Computed values

When the Ni₃Al₄ (001) surface (No. 12) (18.6 Å thick) is calculated with r2SCAN meta-GGA, the work function is 4.77 eV.